According to r²SCAN+rVV10, the Mo adatom on pseudomorphic 2 ML Cu/Ru(0001) (remark: this method missed its lab check on metal adatoms; a lower site may have been missed; functionals disagree on its spin; the added element's arrangement is assumed; one such structure, met by chance) has an E_ads (free-atom reference) after it has entered or rearranged the surface of -3.299 eV.

According to r²SCAN+rVV10, a single Ir atom adsorbed on the Cu(110) surface at a biaxial tensile strain of 1.5% (remark: this method missed its lab check on metal adatoms; one such structure, met by chance) has an E_ads (free-atom reference) after it has entered or rearranged the surface of -6.253 eV.